First-principles data

formula  symmetry  case  method  remark  result  experiment
ThPb  -  (11-20) film, about 9 Å thick  PBEsol  -  average DOS within approximately ±0.2 eV of the Fermi level 0.879 states/eV per atom  -
CoMnP2  -  (010) film, about 10 Å thick, orientation given in the ordered crystal's axes, with antimony in place of the outermost phosphorus  PBEsol  -  average DOS within approximately ±0.2 eV of the Fermi level 0.830 states/eV per atom; spin polarization near EF -33.53 %; largest local spin magnetic moment μ_spin 2.690 Bohr magnetons  -
HfSnS3Se  Cm  sheet, 1 layer  rev-vdW-DF2  -  average DOS within approximately ±0.2 eV of the Fermi level 0.125 states/eV per atom  -
CaZn2AsSb  P3m1, no. 156  -  PW91  -  average DOS within approximately ±0.2 eV of the Fermi level 0.033 states/eV per atom  -
Nb3Cl8  P-3m1, no. 164  sheet, 1L  LDA  -  average DOS within approximately ±0.2 eV of the Fermi level 0.478 states/eV per atom  -
ordered Si1.5Ge0.5C  I-4m2, no. 119  (100) surface, 9.8-Å-thick slab  revPBE+D3(BJ)  -  average DOS within approximately ±0.2 eV of the Fermi level 0.124 states/eV per atom  -
hcp Cu  P63/mmc  (10-10) surface, 8.7 Å film  WC  -  average DOS within approximately ±0.2 eV of the Fermi level 0.372 states/eV per atom  -
Hf2Zr2CN3  P-3m1, no. 164  -  PBEsol  -  average DOS within approximately ±0.2 eV of the Fermi level 0.273 states/eV per atom; G_Hill 163.0 GPa; Young's modulus (Voigt–Reuss–Hill average) 405.3 GPa; second-order elastic constant C11 508.0 GPa; second-order elastic constant C12 156.2 GPa; second-order elastic constant C13 119.3 GPa  -
SrZn2Ag  P4/mmm, no. 123  (110) surface, 9.7-Å-thick slab  PBEsol  -  average DOS within approximately ±0.2 eV of the Fermi level 0.555 states/eV per atom  -
Ni2AsBi  P-6m2, no. 187  (11-20) surface, 3.8-Å-thick slab  PBEsol  -  average DOS within approximately ±0.2 eV of the Fermi level 0.590 states/eV per atom  -
CoFe  Cmmm, no. 65  -  PBE  -  average DOS within approximately ±0.2 eV of the Fermi level 0.856 states/eV per atom; avg. Fermi velocity vF 3.619 10⁵ m/s; spin polarization near EF -65.42 %; largest local spin magnetic moment μ_spin 2.589 Bohr magnetons  Fe0.5Co0.5 (B2, Pm-3m): ordered moment 3 μB (for Fe, ordered alloy, approximate value, polarised neutron diffraction)
rock-salt TaC  Fm-3m  (110) surface, 11.1 Å film  PBE  -  average DOS within approximately ±0.2 eV of the Fermi level 0.374 states/eV per atom  -
fluorite-type CoSi2  Fm-3m  (110) surface, 3.8 Å film  PBE  -  average DOS within approximately ±0.2 eV of the Fermi level 0.637 states/eV per atom  -
Ta3WN4  Imm2  (100) surface, 4.4 Å film  PBEsol  -  average DOS within approximately ±0.2 eV of the Fermi level 0.822 states/eV per atom  -
Hf3CN2  Immm, no. 71  (001) surface, 19.3-Å-thick slab  r2SCAN+SOC  -  average DOS within approximately ±0.2 eV of the Fermi level 0.310 states/eV per atom  -
ordered W0.5Mo0.5Ge  -  (10-10) film, ca. 8 Å thick  r2SCAN  -  average DOS within approximately ±0.2 eV of the Fermi level 0.658 states/eV per atom  -
Zr3C2N  P6322, no. 182  (10-10) surface, 14.6-Å-thick slab  r2SCAN+SOC  -  average DOS within approximately ±0.2 eV of the Fermi level 0.356 states/eV per atom  -
SrSnP  P4/nmm, no. 129  (100) surface, 8.6-Å-thick slab  PBEsol  -  average DOS within approximately ±0.2 eV of the Fermi level 0.362 states/eV per atom  -
MnFe2Co2  Imm2, no. 44  -  PBEsol  doubtful  average DOS within approximately ±0.2 eV of the Fermi level 1.617 states/eV per atom; spin polarization near EF 3.86 %; largest local spin magnetic moment μ_spin 1.784 Bohr magnetons  -
CuIn2  C2/m, no. 12  (010) surface, 8.9-Å-thick slab  PBE  doubtful  average DOS within approximately ±0.2 eV of the Fermi level 0.430 states/eV per atom  -
Pd2AuSn2  P3m1, no. 156  -  WC  -  average DOS within approximately ±0.2 eV of the Fermi level 0.319 states/eV per atom  -
TiMoN  I41md, no. 109  -  LDA  -  average DOS within approximately ±0.2 eV of the Fermi level 0.818 states/eV per atom  -
RuCoNiAl  F-43m  (110) surface, 8.1 Å film  r2SCAN  -  average DOS within approximately ±0.2 eV of the Fermi level 0.617 states/eV per atom; spin polarization near EF -48.38 %; largest local spin magnetic moment μ_spin 1.876 Bohr magnetons  -
HfTa2Ge6  C222, no. 21  (001) surface, 6.8-Å-thick slab  PBEsol  -  average DOS within approximately ±0.2 eV of the Fermi level 0.879 states/eV per atom  -